Calculations on a Ga atom (neighbours O at 1.88, 1.90 and 1.92 Å; nearest metal Ga at 2.81 Å; 1.78 Å from the defect) with the most spin in its sphere at an O vacancy holding two H (charge +1; as H2; the missing O was bonded to 1 Ga and 2 Zn; nearest metals Ga at 1.8 Å, Zn at 2.6 Å, Zn at 2.8 Å, In at 3.1 Å and Ga at 3.7 Å) in amorphous InGaZnO4 of low density (4.75 g/cm³) with DFT-r2SCAN (remark: a learned potential made the glass; the structure isn't a minimum in HSE06; this form is never the stable one in HSE06) yield an integrated s spin density within the atom's PAW sphere of 0.152 electrons, a p-orbital spin population in the atom's PAW sphere of 0.118 electrons and a local d spin magnetization in the PAW sphere of 0.005 electrons.